First-principles data

formula  symmetry  system  functional  remark  result
Bi1 Sb1 Sr1 Zn1  I4/mmm, #139  (100) surface plane, 4.5-Å-thick slab  SG4  doubtful: it includes the strain energy of another functional's geometry  γ_surf 0.54 J/m²
Ge2 Mn1 Ni1 Y1  I-4m2, #119  (100) surface plane, 6.0-Å-thick slab  HSE06  -  work function Φ 4.02 eV
Mg9CdAu6  P-31m  far pair  HSE06  -  electronic density of states near the Fermi level (within about 0.4 eV) 0.281 states/eV per atom
Ga3 Rh2 Ru1 Sc3  P-62m, #189  (10-10) surface plane, 6.3-Å-thick slab  r2SCAN  -  work function Φ 3.77 eV